According to PET-OMat-S (machine-learned potential), the (110) surface of YRhPdIn [F-43m] (9.4 Å film) has a surface formation energy of 0.9 J/m2.